Computed values

When HfTi2O6 in C2/m is calculated with r²SCAN, the average Bader charge of Hf is 2.80 e, the average Bader charge of Ti is 2.35 e and the average Bader charge of O is -1.25 e.
When CuAuIn2Se4 in I-42m is calculated with r2SCAN+rVV10, the Im ε_inter at ħω = 3 eV is 6.0 and the Im ε_inter at ħω = 5 eV is 8.1.
When Ag6BiF12 in No. 2 is calculated with r²SCAN, the 44 component of the elastic stiffness tensor in Voigt notation is 8.4 GPa, the 55 component of the elastic stiffness tensor in Voigt notation is 9.0 GPa, the 66 component of the elastic stiffness tensor in Voigt notation is 13.3 GPa, the 14 component of the elastic stiffness tensor in Voigt notation is -2.6 GPa, the 15 component of the elastic stiffness tensor in Voigt notation is 3.9 GPa and the 16 component of the elastic stiffness tensor in Voigt notation is 2.0 GPa.
When Rb3KNp2Se6 in No. 12 is calculated with r2SCAN+rVV10, the zz component of the K electric-field-gradient tensor in its principal axis system is 1.91 ×10²¹ V/m², the K quadrupolar asymmetry parameter η_Q is 0.76, the unsigned quadrupole coupling constant (QCC) of K is 2.78 MHz and the highest nuclear quadrupole resonance frequency of potassium is 1.52 MHz.
We ran r2SCAN+rVV10 on KTlWS4 in P21/m and found that its energy above the convex hull is 9 meV atom⁻¹, its cohesive energy is 4.28 eV/atom, its D_calc is 4.72 g cm⁻³ and its formation energy with SOC is -0.820 eV/atom.
We ran r²SCAN on MgTiCu4 in No. 123 and found that its modulus of rigidity is 34.9 GPa, its elastic modulus (E) is 95.2 GPa, its Poisson's ratio is 0.36, its D_calc is 6.68 g cm⁻³, its bulk modulus is 114 GPa and its elastic anisotropy (universal index) is 19.
We ran r²SCAN on Pu3Au4Al2 in No. 12 and found that its shortest Au–Al bond length is 2.59 angstrom and its shortest Pu–Au bond length is 3.06 angstrom.
We ran r2SCAN shifted to the HSE06 gap + SOC on SrPb(CN2)Cl2 in Cm and found that its zero-frequency electronic refractive index is 2.01, its ε_∞ is 4.04, its RI at 589 nm is 2.09, its optical anisotropy Δn in the long-wavelength limit is 0.340, its birefringence at a wavelength of 589 nm is 0.395 and its Abbe number V_d is 17.
We ran r2SCAN+rVV10 on MnTeS4 in No. 10 and found that its magnitude of the spin contribution to the manganese magnetic moment in the presence of SOC is 2.92 μ_B.
We ran r2SCAN+rVV10 on Ba8IrAu2 in C2/m and found that its volume is 49.5 Å3/atom.
We ran r2SCAN+U on Li2PbPuCl8 in No. 2 and found that its magnitude of the spin contribution to the plutonium magnetic moment in the presence of SOC is 3.67 μ_B and its total spin mag. moment incl. SO coupling is 3.85 μB per formula unit.
We ran r²SCAN on Sr3BO5 in No. 140 and found that its calculated total gap width in the non-metallic spin channel is 5.83 eV.
When ordered EuCd0.5Zn0.5 in No. 123 is calculated with r²SCAN, the worst-axis ρ_0λ is 22.5 ×10⁻¹⁶ Ω m².
When NaCeAuSe3 in No. 11 is calculated with r2SCAN+rVV10, the calculated energy gap is 0.00 eV.
We ran r2SCAN+rVV10 on Cs3PdCl6 in No. 14 and found that its volume is 33.9 Å3/atom.
We ran r²SCAN on LiPaNS in R-3m and found that its zz component of the Li electric-field-gradient tensor in its principal axis system is 0.021 ×10²¹ V/m², its Li quadrupolar asymmetry parameter η_Q is 0.00, its unsigned quadrupole coupling constant (QCC) of Li is 0.021 MHz, its highest nuclear quadrupole resonance frequency of lithium is 0.010 MHz, its zz component of the N electric-field-gradient tensor in its principal axis system is -0.057 ×10²¹ V/m² and its N quadrupolar asymmetry parameter η_Q is 0.00.